{"formula": "Ag4TaNb3O12", "sg": "#229", "xc": "MS1", "electron band mass [m_e]": 0.41}
{"formula": "bismuth antimonate", "sg": "#88", "xc": "optB88-vdW", "electron band mass [m_e]": 0.74}
{"formula": "Mg2HgZnSeS3", "sg": "#8", "xc": "PBEsol", "electron band mass [m_e]": 0.17}
{"formula": "Cs3TlGa2O6", "sg": "C2/m", "xc": "PBEsol", "electron band mass [m_e]": 0.29}